First-principles data

## lone chlorine adatom on a hexagonal BN monolayer
r²SCAN+rVV10 results
shortest adatom–B bond length at the saddle point of the hop with the lowest activation energy: 2.77 Å
perpendicular height at the transition state for the most favourable hop, referenced to the clean surface's highest atom: 2.72 Å
atoms-in-molecules (AIM) charge at the saddle point of the minimum-barrier hop: -0.24 e
Hirshfeld spin moment (absolute value) of the diffusing adatom at the top of the lowest hopping barrier: 0.70 μB